DFT results

With SevenNet-l3i5 (machine-learned potential), we obtain for Au1 Cu2 In2 Ni1 Ta2 [P$\bar{4}$m2, no. 115] (remark: doubtful: it relaxed to a cell whose proportions differ from the given one's by over 8%; without LO-TO splitting) a highest Γ-point phonon frequency of 214 cm⁻¹.
With PBEsol, we obtain for ScPd2Al3 [P6/mmm] (remark: without LO-TO splitting) a highest Γ-point phonon frequency of 508 cm⁻¹.